Calculated properties

Compound	Space group	System	Method	Result
epsilon-Ti$_2$N (001) surface	P4$_2$/mnm	7.6 Å thick film	DFT-r2SCAN	work function 3.1 eV
CrSeTe	P3m1	neutral Va$_{\mathrm{Te}}$ defect, 27 atoms per supercell	rev-vdW-DF2	mean outward relaxation of the nearest neighbours around the defect 0.171 Å; displacement d$_{max}$ of the most displaced host atom 0.178 Å